First-principles data

1. PtAs2 (space group C2/c): DFT (PBEsol) conduction-band effective mass 0.11 m_0
2. MgZnO2 (space group P3m1): r²SCAN+rVV10 conduction-band effective mass 0.32 m_0
3. ordered HfSn0.5Ge0.5O4 (space group No. 65), (001) in-plane biaxial strain of +0.5%: DFT (PBE) conduction-band effective mass 0.33 m_0
4. B1 strontium selenide, +1.2% strain applied along the [001] axis: DFT (PBEsol) (remark: doubtful) conduction-band effective mass 0.38 m_0
5. demicheleite-(Cl) (bismuth sulfochloride), -4.5% strain applied along the [010] axis: r²SCAN+rVV10 conduction-band effective mass 0.64 m_0
6. Pb2HfSnO6 (space group I4/m): mBJ conduction-band effective mass 0.37 m_0
7. molybdenum diselenide, atomically thin sheet, biaxially strained in plane by +2.25%: WC conduction-band effective mass 0.44 m_0
8. ordered Sc0.25Al0.75N (space group No. 8), (100) plane strained biaxially by +2%, remaining dimensions unchanged: GLLB-SC conduction-band effective mass 0.32 m_0
9. yttrium orthoaluminate (space group No. 9): WC conduction-band effective mass 0.48 m_0
10. K2ClBr (space group R-3m), +1% biaxial strain in the (0001) plane: DFT (r2SCAN) conduction-band effective mass 0.42 m_0
11. ordered Hf0.5Zr0.5O2 (space group No. 11), +0.5% strain applied along the [100] axis: DFT (PBEsol) conduction-band effective mass 0.83 m_0
12. Cd3In2GeO8 (space group Cm): DFT (PBEsol) (remark: doubtful: the gap is so narrow that the bands may be inverted) conduction-band effective mass 0.14 m_0
13. MgLaYO4 (space group No. 107): DFT (PBEsol) conduction-band effective mass 0.53 m_0
14. MgLu2TiO6 (space group No. 123), lattice parameters set to MgLa2TiO6 values: DFT (PBEsol) (remark: doubtful) conduction-band effective mass 0.59 m_0
15. ordered Si0.5Ge0.5O2 (space group No. 1), under an applied pressure of 2 GPa: DFT (PBE) conduction-band effective mass 0.78 m_0
16. rhombohedral bismuth ferrite (space group No. 161): DFT (PBEsol) (remark: doubtful) conduction-band effective mass 4.52 m_0
17. Pb4Sn2P2O13 (space group Imm2), on the lattice of Pb4Sn2Sb2O13: optB88-vdW conduction-band effective mass 0.55 m_0
18. TlSbO3 (space group No. 148): DFT (r2SCAN) (remark: doubtful) conduction-band effective mass 0.77 m_0
19. CuMn2BiSe4 (space group No. 8): DFT (PBEsol) conduction-band effective mass 0.89 m_0
20. ScPb2SbO6 (space group No. 123): DFT (r2SCAN) conduction-band effective mass 0.30 m_0
21. InSc3O6 (space group Cm), +3.6% biaxial strain in the (010) plane, other dimensions held: DFT (PBEsol) conduction-band effective mass 0.55 m_0
22. AlB5N6 (space group No. 189), -3% strain applied along the [1-100] axis: PBE+D3(BJ) (remark: doubtful) conduction-band effective mass 0.71 m_0
23. ordered Cd0.5Zn0.5Te (space group No. 156), -0.8% strain applied along the [1-100] axis: DFT (PBEsol) conduction-band effective mass 0.07 m_0
24. La3ScO6 (space group Cm): DFT (PBE) (remark: doubtful) conduction-band effective mass 2.86 m_0